transition-state theory on optB88-vdW//r2SCAN+rVV10 run on amorphous SiO₂ with 4.1 OH/nm², reaction O-H* + Si2H6 → O-SiH3* + SiH4, 1.45 nm² surface unit cell, gas-phase pressure of 10 Pa (remark: r2SCAN+rVV10 missed its lab check on sticking probabilities; a higher saddle may lie on the way; an unconfirmed saddle; one patch of a glass that a learned potential made; the slab has a lower form; with estimated vibrations) finished: log10 of the net rate per site in s⁻¹, ignoring competing reactions (150 °C) = -14.2, log10 of the net rate per site in s⁻¹, ignoring competing reactions (250 °C) = -11.4, log10 of the net rate per site in s⁻¹, ignoring competing reactions (350 °C) = -9.5, log10 of the net rate per site in s⁻¹, ignoring competing reactions (450 °C) = -8.2